Calculated properties

## Sc3Te (space group Cmcm, #63)
PBEsol results
bulk modulus: 71 GPa

## BeCd3SeTe3 (space group Cm, #8), at the lattice parameters of BeZn3SeTe3
HSE06 results
calculated band gap: 1.93 eV